YScInN3 in I4mm, no. 107
functional: DFT (LDA)
ΔEf: -1.47 eV per atom

C15 ZrFe2
functional: DFT-PBEsol
remark: doubtful
density of states within about 0.2 eV of the Fermi energy: 0.775 states/eV per atom